First-principles data

Crystal & Case & Functional & Remark & Energy of the transition state relative to the gas-phase reactant [eV] \\
\hline
the reaction CH3CH(CH3)OH* → CH3CH(CH2)OH* + H* on Mo(110) precovered with 1.1 PhMe per nm² & 1.75 nm² cell & rev-vdW-DF2 & this method missed its lab check on clean surfaces' barriers; any barrier to entering the layer is left out & -0.14 \\
reaction Ru(hfac)2(CO)2* → Ru(hfac)2(CO)* + CO* on Ru(0001) precovered with 12.6 Si per nm² & 1.59 nm² cell, hfac: hexafluoroacetylacetonate & rev-vdW-DF2 & this method missed its lab check on clean surfaces' barriers; the layer has a lower arrangement that the search missed; the surface itself rearranges; the search may have missed a lower arrangement of the layer & -0.19 \\
the reaction Rh(acac)(CO)2* → Rh(CH3C(O)CHC(CH2)O)(CO)2* + H* on Rh(111) precovered with 6.4 CH3 per nm² & 1.57 nm² cell, acac: acetylacetonate & optB88-vdW//rev-vdW-DF2 & the same calculation in rev-vdW-DF2 missed its lab check on clean surfaces' barriers; the barrier may be too high, as the path starts above the reactants' lowest state; any barrier to entering the layer is left out & -1.34 \\
the reaction Ir(acac)3* → Ir(CH3C(O)CC(CH3)O)(acac)2* + H* on Ir(111) precovered with 15.5 Zn per nm² & 1.61 nm² cell, acac: acetylacetonate & RPBE//rev-vdW-DF2 & the barrier may be too high, as the path starts above the reactants' lowest state & 4.87 \\